Within PBE+D3, a (110)-oriented surface of MgCdSe2 [No. 122] (12.7 Å film) is found to have a conduction band minimum below the vacuum level of 4.1 eV. The (11-20) surface of PbSnSSe [R3m] (4.2 Å film) was studied in PBEsol, where its calculated VBM–CBM gap equals 1.3 eV. InGaPAs [No. 160] was studied in MACE-MPA-0 (machine-learned potential), where its volume per atom equals 25 Å³/atom. Within PBEsol, a (10-10)-oriented surface of Ag3In [No. 164] (10.4 Å film) is found to have an E_surf of 0.6 J/m2. In the lab, bulk BiCuSeO (ZrSiCuAs type, P4/nmm) shows a band gap of 0.8 eV (indirect). A (100)-oriented surface of BiCuSeO [No. 129] (5.8 Å film) was studied in TPSS, where its calculated VBM–CBM gap equals 0.0 eV. Within r²SCAN+D3(BJ)-ATM, a (11-20)-oriented surface of GaAlInP3 [No. 156] (4.0 Å film) is found to have an E_vac − E_VBM of 5.9 eV. Within PBE, a sheet of MoSeTe [P63mc] (2 layers) (remark: doubtful) is found to have a conduction band minimum below the vacuum level of 4.7 eV. SnGe3S2Se2 [No. 6] was studied in rVV10, where its a-axis lattice constant equals 4.505 Å, its cell parameter along the b axis equals 7.827 Å and its cell parameter along the c axis equals 11.16 Å. In2AlAs2Sb [No. 44] was studied in PBE (remark: doubtful), where its Debye characteristic temperature from elastic data equals 247.4 K. The (10-10) surface of NiAs-type VP [P63/mmc] (8.1 Å film) was studied in PBE, where its mean nearest-neighbour distance equals 2.347 Å, its distance between the top and bottom atomic planes of the slab equals 7.342 Å and its closest atom–atom distance equals 2.303 Å. Within HSE06@PBE, a (010)-oriented surface of CsInSe3 [No. 14] (11.8 Å film) is found to have a calculated direct gap E_g,dir of 2.582 eV. Sb_W (next to 3 S and 3 Se) in W2SSe3 [No. 156] (1 in 8) was studied in PBE+D3(BJ), where its ΔE_sub equals 4.5 eV. A (0001)-oriented surface of hexagonal Na3P [No. 194] (17.5 Å film) was studied in PBE, where its E_vac − E_VBM equals 2.7 eV. A (110)-oriented surface of LiCuH2 [No. 122] (9.0 Å film) was studied in HSE06, where its calculated VBM–CBM gap equals 2.8 eV. A (11-20)-oriented surface of Zn2STe [No. 156] (8.1 Å film) was studied in HSE06, where its conduction band minimum below the vacuum level equals 3.0 eV. Within PBE, CdZn3S2Se2 [No. 156] is found to have a volume per atom of 23 Å³/atom.